[r2SCAN+rVV10//rev-vdW-DF2] reaction Ti(N(CH3)2)2Cl2(g) + 3 SiH2I2(g) → TiSi2(s) + 2 CH3NCH2(g) + SiCl2(g) + H2(g) + 6 HI(g) (remark: this method missed its lab check, putting depositions too far uphill): reaction energy (electronic) = 8.93 eV, reaction free energy at 200 °C with each gas at 1 bar = 4.60 eV, reaction free energy at 300 °C with each gas at 1 bar = 3.83 eV, reaction free energy at 400 °C with each gas at 1 bar = 3.07 eV
[rev-vdW-DF2] reaction Ru(cymene)(chd)(g) + 5 CH3CH(CH3)OH(g) → Ru(s) + 5 CH3C(CH3)O(g) + 8 C2H4(g), chd: 1,3-cyclohexadiene, cymene: p-cymene (remark: this method missed its lab check, putting depositions too far uphill): reaction energy (electronic) = 6.63 eV, reaction free energy at 200 °C with each gas at 1 bar = -0.34 eV, reaction free energy at 300 °C with each gas at 1 bar = -1.62 eV, reaction free energy at 400 °C with each gas at 1 bar = -2.88 eV
[RPBE//rev-vdW-DF2] reaction ZrCl₄(g) + 4 SiH₄(g) → ZrSi₂(s) + 2 SiCl₂(g) + 8 H₂(g) (remark: this method missed its lab check, putting depositions too far uphill): reaction energy (electronic) = 3.44 eV, reaction free energy at 200 °C with each gas at 1 bar = 0.42 eV, reaction free energy at 300 °C with each gas at 1 bar = -0.15 eV, reaction free energy at 400 °C with each gas at 1 bar = -0.73 eV
[r2SCAN+rVV10//rev-vdW-DF2] the reaction Zr(N(CH3)2)4(g) + 3 Al(C2H5)3(g) → ZrAl3(s) + 4 CH3NCH2(g) + 9 C2H4(g) + 13/2 H2(g) (remark: this method missed its lab check, putting depositions too far uphill): reaction energy (electronic) = 13.96 eV, reaction free energy at 200 °C with each gas at 1 bar = 2.43 eV, reaction free energy at 300 °C with each gas at 1 bar = 0.43 eV, reaction free energy at 400 °C with each gas at 1 bar = -1.57 eV
[RPBE//rev-vdW-DF2] the reaction Mo(N(CH3)2)4(g) + 12 HCOOH(g) → Mo(s) + 7 CO2(g) + 10 CO(g) + 12 H2(g) + 3 CH4(g) + 4 NH3(g) (remark: this method missed its lab check, putting depositions too far uphill): reaction energy (electronic) = 4.75 eV, reaction free energy at 200 °C with each gas at 1 bar = -12.87 eV, reaction free energy at 300 °C with each gas at 1 bar = -15.89 eV, reaction free energy at 400 °C with each gas at 1 bar = -18.92 eV
[rev-vdW-DF2] the reaction Ti(N(CH3)2)3Cp(g) + SiH3CH3(g) → TiSi(s) + 3 CH3NCH2(g) + 5/2 C2H4(g) + CH4(g) (remark: this method missed its lab check, putting depositions too far uphill): reaction energy (electronic) = 3.84 eV, reaction free energy at 200 °C with each gas at 1 bar = 0.32 eV, reaction free energy at 300 °C with each gas at 1 bar = -0.37 eV, reaction free energy at 400 °C with each gas at 1 bar = -1.06 eV
[optB88-vdW//rev-vdW-DF2] the reaction Ni(acac)2(g) + CH3CH2OH(g) → Ni(s) + 2 Hacac(g) + CH2CHOH(g), Hacac: acetylacetone (enol), acac: acetylacetonate (remark: this method missed its lab check, putting depositions too far uphill): reaction energy (electronic) = 0.93 eV, reaction free energy at 200 °C with each gas at 1 bar = -0.09 eV, reaction free energy at 300 °C with each gas at 1 bar = -0.27 eV, reaction free energy at 400 °C with each gas at 1 bar = -0.45 eV
[optB88-vdW//rev-vdW-DF2] reaction 12 HfCpCl3(g) + 4 NH3(g) → Hf3N4(s) + 9 HfCl4(g) + 12 CpH(g) (remark: this method missed its lab check, putting depositions too far uphill): reaction energy (electronic) = 7.88 eV, reaction free energy at 200 °C with each gas at 1 bar = 3.70 eV, reaction free energy at 300 °C with each gas at 1 bar = 3.01 eV, reaction free energy at 400 °C with each gas at 1 bar = 2.36 eV